DFT-PBEsol run on monoclinic Ba₂In₂Bi₂P(010) slab (C2/m, monoclinic), 6.5 Å thick finished: E_surf = 0.6 J m-2
DFT (LDA) run on Mo₃S₂Se₄, neutral selenium vacancy defect (VSe) (site 1 of 4) in a sheet, supercell of 27 atoms (remark: doubtful) finished: CBM depth below vacuum = 4.5 eV
HSE12s run on B1 HfC finished: mean density of states in a window of roughly ±0.4 eV centred on EF = 0.103 states/eV per atom
DFT (r2SCAN) run on tetragonal Ag₂CuSiS₄ (I4̄, tetragonal), neutral copper-on-silicon antisite defect (CuSi), supercell of 32 atoms (remark: doubtful: the average over energy may be far from the value at the Fermi level itself, and can even change the other way) finished: mean density of states in a window of roughly ±0.4 eV centred on EF = 0.581 states/eV per atom
SevenNet-l3i5+D3(BJ) (machine-learned potential) run on monoclinic GeSSe (P2₁/c, monoclinic) finished: Voigt–Reuss–Hill shear modulus = 8.89 GPa, Young's modulus (Voigt–Reuss–Hill average) = 22.54 GPa, max. Γ phonon freq. (computed cell) = 392.3 cm-1, isotropic Poisson ratio (VRH) = 0.268
DFT (LDA) run on MgTi3O6 (R-3), (11-20) surface, 10.3 Å film (remark: doubtful: it includes the strain energy of another functional's geometry) finished: E_surf = 1.6 J m-2
N12 run on tetragonal Sr₂Cu₄GeAs₃ (P4̄m2, tetragonal) finished: mean density of states in a window of roughly ±0.4 eV centred on EF = 0.318 states/eV per atom
r2SCAN+rVV10 run on Mn₂CoO₆, manganese-site technetium (TcMn) in a sheet, 1 out of 8 finished: total magnetic moment per cell = 25.93 μB, largest local magnetic moment (spin contribution) = 2.676 μB